First-principles data

1. Li$_{2}$BaCaH$_{6}$ [Fm$\bar{3}$m]: LDA static dielectric constant 58.7
2. B$_{12}$AsP [R3m]: GGA-PBEsol static dielectric constant 8.0